Crystal; Space group; System; Functional; Result
Co2Fe5Pd; Imm2; -; HISS; calculated bandgap energy 0.00 eV
Cd4Sn2STe5; P3m1; on the lattice of Pb4Sn2STe5; PBEsol; "mean NN distance 2.931 Å; ⟨d⟩ from the Cd site to its 6 NNs 3.155 Å"